Calculated properties

Crystal  System  Theory  Remark  Mean Ca ECoN  Average bond length d_avg at the Ca site [Å]  ⟨q_Bader⟩ of Ca [e]  Minimum distance r_min from Ca to the O vacancy site [Å]  avg. bond-vector change (far from dopants) [Å]
6-cation-layer unsupported (101) slab of anatase TiO2 (space group I41/amd)  2 × 1 lateral supercell, no passivation, Ca_Ti ×1 and V_O ×1 per 39 Å² cell, dopants in the mid-slab layers  r²SCAN+rVV10  not checked against measurements  5.7  2.242  1.57  4.00  0.03